Computed values

## NbP [P-6m2], (11-20) surface, 4.9 Å film
DFT-PBEsol results
specific surface energy: 2.6 J m⁻²